r2SCAN predicts that an In atom (bonded to 5 O; 2.52 Å from the defect) at interstitial H (charge +1; as a hydroxyl; nearest metals In at 2.5 Å, Ga at 2.6 Å, Ga at 2.7 Å, Zn at 2.7 Å and In at 3.0 Å) in InGaZnO4 with an amorphous structure (remark: such values missed their lab check, which had only other elements; a learned potential made the glass) has a ¹¹⁵In nuclear quadrupole coupling constant (C_Q) of 216 MHz and an electric field gradient asymmetry parameter of 0.04.
r2SCAN+rVV10 predicts that the reaction OH(surface) + 1/2 Cl2(g) → Cl(surface) + 1/2 O2(g) + 1/2 H2(g) on hydroxylated β-Ga2O3(010) (starting terminal/bridging OH = 5.8/5.8 nm⁻²) with Cl substituting for OH at a coverage of 2.9 Cl nm⁻² (surface area of 1.37 nm² per cell) (remark: not checked against measurements) has a mean ΔE_rxn from zero up to this coverage of 0.94 eV.
r2SCAN+rVV10 gives a neutral Ge atom on Al's site in pristine (11-20) facet of AlN (in-plane supercell area of 1.07 nm²) (remark: the reference has a trapped carrier, so it depends on that one's depth; charges from the smooth valence density) a Bader charge of the Ge atom (in the top atomic layer) of 1.47 e, a Bader charge of the Ge atom (in the second atomic layer) of 2.02 e, a Bader charge of the Ge atom (in the third atomic layer) of 2.01 e, a Bader charge of the Ge atom (in the fourth atomic layer) of 2.02 e and a Bader charge of the Ge atom (in the fifth atomic layer) of 2.02 e.
r2SCAN on r2SCAN+rVV10 geometries predicts that the 5-cation-layer free-standing (0001) slab of hexagonal wurtzite ZnO (P63mc) (bare, faces named by its polarization as cut) (remark: not checked against measurements; the film left that phase as it relaxed, and what it became depends on the search) has a surface excess energy per unit area relative to the parent crystal, averaged over both sides of 1.495 J/m^2, a total energy minus that of bulk wurtzite (B4, P63mc) of 337.5 meV per cation and a difference in vacuum energy level, positively poled face minus negatively poled face of -0.02 eV.
r2SCAN predicts that an In atom (bonded to 5 O; 2.81 Å from the defect) at interstitial H (charge -1; as a hydroxyl; nearest metals Zn at 2.3 Å, Ga at 2.4 Å, Zn at 2.7 Å, In at 2.8 Å and Ga at 2.8 Å) in amorphous In-Ga-Zn oxide (In:Ga:Zn = 3:1:2) (remark: such values missed their lab check, which had only other elements; a learned potential made the glass; it may ionize in a larger cell; metals trap two of the electrons, and in HSE06 such forms are almost never as stable as charge +1; includes a lasting rearrangement of the glass) has a ¹¹⁵In nuclear quadrupole coupling constant (C_Q) of -165 MHz and an electric field gradient asymmetry parameter of 0.64.
RPBE on rescaled r2SCAN geometries predicts that a pair of boron and hydrogen interstitials in Cu (space group Fm-3m, No. 225) (periodic simulation cell of 108 sites) (remark: not checked against measurements; the lone B has another site of nearly the same energy) has a binding energy of the lowest-energy configuration found (positive = attractive) of 0.014 eV.
r2SCAN+rVV10 gives a free-standing (011) film of 8 cation layers cut from monoclinic (P21/c) Hf0.5Zr0.5O2 (Hf and Zr in alternate planes, with 5 H2O taken up on each face per 38 Å² cell) (remark: not checked against measurements) a mean cation–O bond length for 3-coordinate O at the surface of 2.09 Å, a ⟨q_Bader⟩ of surface O_3c of -1.31 e, a ⟨dM–OH⟩ for 1-coordinate surface OH of 2.10 Å, an average q_Bader of surface OH bound to 1 cation of -0.68 e, a mean d(M–OH) for surface OH bonded to 2 cations of 2.12 Å and an average Bader charge of surface OH bonded to 2 cations of -0.68 e.
harmonic transition-state theory on rev-vdW-DF2 gives SiH2N(CH3)2* → N(CH3)2* + SiH2* on the Si-terminated C49-TiSi2(021) surface (a < c < b) (remark: this method missed its lab check on barriers; no saddle was found on the path) a decadic logarithm of the forward rate coefficient in s⁻¹ at 200 °C of 11.8, a decadic logarithm of the forward rate coefficient in s⁻¹ at 300 °C of 12.4, a decadic logarithm of the forward rate coefficient in s⁻¹ at 400 °C of 12.8 and a log10 kb (s⁻¹ per site, unit coverages) at 300 °C of 9.5.
r2SCAN-D4//ωB97X-D3(BJ) predicts that the gas-phase electron-impact dissociative ionization OsOF4 + e⁻ → O⁺ + OsF4 + 2e⁻ (remark: not checked against measurements; a ground state's spin is unsure) has a thermodynamic threshold energy at 0 K of 18.82 eV.
r2SCAN-D4//ωB97X-D3(BJ) predicts that the gas-phase dissociative ionization e⁻ + NbO(OMe)2 → Nb(OMe)2 + O⁺ + 2 e⁻ (remark: not checked against measurements) has a thermodynamic threshold energy at 0 K of 20.99 eV.
r2SCAN+rVV10//rev-vdW-DF2 predicts that the decomposition of surface-bound SiH3SiH2SiH2 to surface-bound SiH2SiH2 and SiH3 on silicon-terminated tetragonal WSi2(112) (remark: the same calculation in rev-vdW-DF2 missed its lab check) has an activation energy from the adsorbed reactant of 0.73 eV.
RPBE gives interstitial B at the Σ3 (111)[1-10] symmetric tilt grain boundary in bcc Mo (one B atom per 0.17 nm² of boundary, pulled along its normal at 0 K with the lateral lattice held, 30-site bicrystal 4.5 Å across at its narrowest with boundaries 14 Å apart, strain counted from the clean bicrystal's length, tension positive) (remark: not fully relaxed) a normal stress under 17.25% tensile strain of 19.4 GPa.
PBEsol on HSE06 geometries gives F_{i} in α-quartz SiO2 (space group P3_221, No. 154) (charge 0, spin 1/2, about C1 symmetry, nucleus: Si with 1 F at 1.62 Å and 4 O at 1.62 to 2.04 Å, 2.04 Å from the atom with the most spin) a spin-up minus spin-down electron count in the atom's Voronoi cell of -0.008 electrons.
scalar-relativistic ωB97M-V predicts that the chromium–lead neutral-atom pair in isolation (lowest potential curve found, separated-atom asymptote set to zero) (remark: not checked against measurements; lacks spin-orbit coupling, which matters here) has an interaction energy ΔE_int at 1.6 Å of 16.58 eV, an interaction energy ΔE_int at 1.8 Å of 6.692 eV, an interaction energy ΔE_int at 2 Å of 2.266 eV, an interaction energy ΔE_int at 2.2 Å of 0.216 eV and an interaction energy ΔE_int at 2.4 Å of -0.792 eV.
ωB97M-V/SMD//B3LYP-D4 gives the aqueous cleavage of the Si-As bond of Si(OH)3-AsH2 (a cluster model of arsenic-doped silicon) by OH⁻ (3 further explicit waters, etchant at 1 mol/L, associative path) (remark: this method missed its lab check) an electronic energy ΔE of the product complex referenced to the free reactants of -150.6 kJ/mol.
LDA on r2SCAN+rVV10 geometries predicts that a free-standing (010) slab of polar orthorhombic (Pca21) ZrO2 with 5 cation layers (without surface passivation, polar axis along [001]) (remark: not checked against measurements; it may have no barrier to the lower form; only metastable) has a surface energy (mean of both faces) of 2.21 J/m^2, a relative energy with the bulk monoclinic (P21/c) phase set to zero of 778.8 meV per cation and a magnitude of the vacuum potential step across the slab of 0.05 eV.